Calculated properties

Calculations on CuNi2Co (space group P4/mmm) with PET-OMat-S (machine-learned potential) (remark: doubtful: the cell and its end members may not have kept one structure) yield an energy of mixing from Ni3Co and Cu3Co in the Pm-3m structure of 26.00 meV/atom.